Calculations on a recoiling Al atom in AlF3 (α-AlF3 structure, bonded to 6 F, 176-atom cell at 0 K, kicked along [0.3 0.7 -1 0.59], 9° from pointing at a bonded neighbour, on a line that passes 0.3 Å from the F atom 1.8 Å ahead, one trajectory after a recoil of 67.5 eV) with PBEsol on r2SCAN geometries (remark: not checked against measurements) yield a stored energy E_stored of the displacement damage after structural relaxation of 5.28 eV. Calculations on the O primary knock-on atom (PKA) in HfO2 (monoclinic baddeleyite lattice (a < b < c, β = 99°), single 24.8 eV recoil of an atom with 3-fold Hf coordination, simulation box of 192 atoms at 0 K, initial velocity roughly 3° from [001] and 69° from the vector to a bonded neighbor, along a line passing 1.0 Å from the O atom 2.6 Å in front) with HSE06 on r2SCAN geometries (remark: not checked against measurements) yield a stored energy E_stored of the displacement damage after structural relaxation of 5.25 eV. With r2SCAN, we obtain for the O primary knock-on atom (PKA) in InGaZnO4 (layered, Ga/Zn ordering, b < a < c, PKA with 2 Ga and 2 Zn nearest neighbours, 182 atoms at 0 K, fired in the [0.08 1 0.03] direction, 40° from the closest bond, track passing 0.6 Å from the O atom 3.2 Å ahead, one simulation of a 17.2 eV kick) (remark: not checked against measurements) a stored energy E_stored of the displacement damage after structural relaxation of 5.82 eV. Calculations on the W primary knock-on atom (PKA) in WSe2 (2H, bonded to 6 Se, 150 atoms at 0 K, r2SCAN+rVV10 lattice, kick [-1 0.52 0.48 0.11], 36° off bond, 0.9 Å impact parameter with the W atom 3.2 Å ahead, one run after a 51.4 eV kick) with HSE06 on r2SCAN geometries (remark: not checked against measurements) yield a stored energy E_stored of the displacement damage after structural relaxation of 6.91 eV.